At the r2SCAN+rVV10 level, GaS2 (P-1) shows an average vibrational frequency of the gallium atoms of 177 cm^-1 and an average vibrational frequency of the sulfur atoms of 254 cm^-1. According to r2SCAN, elpasolite Cs2NaBiF6 (Fm-3m) has a Bi–F nearest-neighbor distance of 2.27 Å, a Na–F nearest-neighbor distance of 2.31 Å and a Cs–F nearest-neighbor distance of 3.24 Å.